Simulation summary

Task: estimate the r2SCAN result for Ba1 O6 Pb2 Sr1 in Imm2, orthorhombic (remark: doubtful: it includes the strain energy of another functional's geometry).
Answer: E_form -1.9 eV per atom

Task: estimate the LDA result for germanium(II) fluoride (GeF2) in Pnma, orthorhombic ((001) biaxial strain, ε∥ = +1.5%, ε⊥ = 0) (remark: doubtful).
Answer: directional harmonic mean hole mass ⟨1/mh*⟩⁻¹ 5.896 m₀

Task: estimate the PBEsol result for Ge2 S1 Te1 in Cm, monoclinic (biaxially strained by -3% in the (100) plane).
Answer: a-axis length 7.338 Å, unit-cell parameter b 3.862 Å, c 6.596 Å, ρ_calc 5.703 g/cm^3, average nearest-neighbor distance 2.558 Å and shortest Ge–neighbor distance in the first coordination shell 2.474 Å

Q: What does PBEsol give for Au2 Cu1 Sn3 in C2/m, monoclinic?
A: The shortest Cu–neighbor distance in the first coordination shell is 2.678 Å and the maximum first-shell Cu–neighbour separation r_max is 2.736 Å.